PBE predicts that Bi1 Ga1 Mn6 (space group P$\bar{6}$m2) has a calculated bandgap energy of 0.00 eV.
PBE+D3(BJ) gives Hf1 Pt1 S2 Se2 (space group P2/m) (constrained to the TiPtS$_{2}$Se$_{2}$ lattice) (remark: doubtful) a mean density of states in a window of roughly ±0.2 eV centred on E$_{F}$ of 0.077 states/eV per atom.
PET-OMAD-S (machine-learned potential) gives PtCoO2 (space group R-3m) (+1.5% biaxial strain in the (11-20) plane, other dimensions held) a strain-induced change in total energy of 9.130 meV/atom and an average of the two in-plane principal stresses (tension taken as positive) of 9.377 GPa.
PBE+D3(BJ) gives LiAlBr4 (space group Cmmm) an E$_{f}$ of -1.41 eV per atom.
MACE-MPA-0+D3(BJ) (machine-learned potential) gives Sc4AlN5 (space group R-3m) (remark: without LO-TO splitting) a highest-frequency Γ mode without LO–TO splitting of 688 1/cm.
PET-OMat-S (machine-learned potential) predicts that Pb3C2Ge (space group Imm2) has a wavenumber of the lowest-lying optical phonon at the Brillouin zone centre (negative if imaginary) of 46.68 1/cm.
LDA gives Ga2 N1 Sb1 (space group P$\bar{4}$m2) a volume per atom of 18.1 Å^3/atom.
PBE gives β-Sn$_{3}$N$_{4}$ (starting from the P63 structure) a volume per atom of 17.2 Å^3/atom.
PBEsol gives wurtz-stannite Li$_{2}$CdSnS$_{4}$ (+1.2% biaxial strain parallel to (001)) a hole effective mass (harmonic mean over directions) of 0.585 m₀, a strain-induced change in total energy of 1.443 meV/atom and an average of the two in-plane principal stresses (tension taken as positive) of 0.850 GPa.
GFN1-xTB (tight binding) predicts that ordered Ga$_{0.5}$Al$_{0.5}$P (space group Pmc2$_{1}$) (-1.2% [001] uniaxial strain) has a volume per atom of 21.8 Å^3/atom.
PBEsol predicts that Ir1 Ru1 Si4 (space group R$\bar{3}$m) (P = 2.5 GPa) has a volume per atom of 14.8 Å^3/atom.
HSEsol predicts that chalcopyrite CuGaTe2 (space group I-42d) (on the lattice of CuAlTe2) has a calculated direct band gap of 1.276 eV. In experiments on unstrained CuGaTe2 (chalcopyrite, I-42d), the band gap is 1.23 eV.
PET-OMat-S (machine-learned potential) predicts that Ca3 Fe2 O6 (space group I4/mmm) has a bulk modulus B of 118 GPa.
PBE+U gives Cs1 F6 Fe1 Ti1 (space group Imma) an E$_{f}$ of -3.22 eV per atom.
Stillinger-Weber (force field) predicts that ordered Zn$_{0.2}$Hg$_{0.8}$S (space group I$\bar{4}$m2) has a second-order elastic constant C$_{44}$ of 21.62 GPa, a ν$_{VRH}$ of 0.362, a longitudinal sound speed in the polycrystalline material of 3.767 km/s, a S-wave velocity of the polycrystalline material of 1.750 km/s and a Debye characteristic temperature from elastic data of 203.5 K.
PBE gives D022-TiGa$_{3}$ (space group I4/mmm) (-2% [110] uniaxial strain) a mean lateral strain ε$_{lat}$ of 0.281 %.
PET-OMat-S (machine-learned potential) gives Au1 Ge2 Pd1 (space group Pmn2$_{1}$) a volume per atom of 18.0 Å^3/atom.
vdW-DF gives Fe1 Mn1 Pt6 (space group P4/mmm) (remark: doubtful: it includes the strain energy of another functional's geometry) an E$_{f}$ of -0.23 eV per atom.
PBE+D3(BJ) gives Mo1 Nb1 S3 Se1 (space group P3m1) (+3.6% biaxial strain parallel to (0001)) an out-of-plane strain ε$_{⊥}$ for the (0001) orientation of -1.075 %.
PBEsol predicts that Mo1 Si4 V2 Zr1 (space group Pmm2) has an E$_{f}$ of -0.35 eV per atom.
r2SCAN predicts that ordered Ta$_{0.5}$Nb$_{0.5}$As$_{0.5}$P$_{0.5}$ (space group Imm2) (+0.8% [010] uniaxial strain) has a volume per atom of 16.7 Å^3/atom.
rigid-ion Morse (force field) predicts that rhombohedral BaTiO$_{3}$ (+1.2% biaxial strain parallel to (0001)) (remark: doubtful) has a strain-induced change in total energy of 4.197 meV/atom and an average of the two in-plane principal stresses (tension taken as positive) of 4.290 GPa.
LDA gives MnVO4 (space group Cmcm) (+3% uniaxial strain along [100]) a volume per atom of 10.5 Å^3/atom.
LDA gives rhombohedral Sb (space group R-3m) (+2.4% biaxial strain in the (0001) plane, other dimensions held) a strain-induced change in total energy of 13.08 meV/atom and an average of the two in-plane principal stresses (tension taken as positive) of 2.949 GPa.